DFT results

We ran r2SCAN+rVV10 on Ti4SiN3 (P63/mmc) and found that its calculated band gap is 0.0 eV.
We ran HSE06 on MgAl2GeN4 (Pmn21) and found that its calculated band gap is 4.9 eV.
When PtVO4 (Cmmm) is calculated with HSE06, the calculated band gap is 1.3 eV.
When V5Ge3C (P63/mcm) is calculated with r2SCAN, the calculated band gap is 0.0 eV.
When LiPbInO4 (P4322) is calculated with HSE06, the calculated band gap is 2.8 eV.
We ran G0W0 with spin-orbit coupling on K3TeF7 (P4/mbm) and found that its calculated band gap is 6.8 eV.
When PbCd15Se16 (Im-3m) is calculated with B3LYP, the calculated band gap is 0.2 eV.
We ran r2SCAN on ScMn6Ga2Ge4 (P-6m2) and found that its calculated band gap is 0.0 eV.
When Hf15MoO32 (Cm) is calculated with HSE06, the calculated band gap is 3.1 eV.
We ran DD-r2SCANH with spin-orbit coupling on cubic RuO4 and found that its calculated band gap is 4.9 eV.
When MgGa5 (P6/mmm) is calculated with r2SCAN+rVV10, the calculated band gap is 0.0 eV.
When UNiB4 (I4/mmm) is calculated with r2SCAN, the calculated band gap is 0.0 eV.
We ran r2SCAN+rVV10 on Sc2AuAl3 (Pmm2) and found that its calculated band gap is 0.0 eV.
We ran r2SCAN on TlTaO4 (P2/c) and found that its calculated band gap is 2.7 eV.
When Lu3AlO6 (R-3) is calculated with HSE06, the calculated band gap is 6.1 eV.
When K2Te3 (Cmc21) is calculated with HSE06, the calculated band gap is 1.1 eV.